DFT results

When substitutional platinum on the nickel site in NiIn2 in I4/mcm (substitution level 1/8) is calculated with TPSS (remark: doubtful: it includes the strain energy of another functional's geometry), the substitution energy is -0.78 eV.